Simulation summary

compound, space group, case, theory, result
MoSeTe, -, "sheet, on the lattice of HfSeTe", r2SCAN, average nearest-neighbor distance 2.678 angstrom; distance between the outermost atomic planes 3.041 angstrom; mean Mo-site bond distance (CN = 6) 2.715 angstrom
ZrNbSi2, Pmmm, on the lattice of ZrHfSi2, LDA, average nearest-neighbor distance 2.701 angstrom; mean Nb-site bond distance (CN = 12) 2.895 angstrom
In3Ga5Sb8, Pm, "+1% uniaxial strain along [001], other dimensions held", PBE, average nearest-neighbor distance 2.732 angstrom; shortest Ga nearest-neighbour distance 2.680 angstrom; distance from Ga to its farthest first-shell neighbor 2.766 angstrom
Cl6SiZn, -, free-standing 2D crystal, PBEsol, average nearest-neighbor distance 2.247 angstrom; distance between the outermost atomic planes 2.608 angstrom; a-axis lattice constant 5.981 angstrom; mean Si-site bond distance (CN = 6) 2.220 angstrom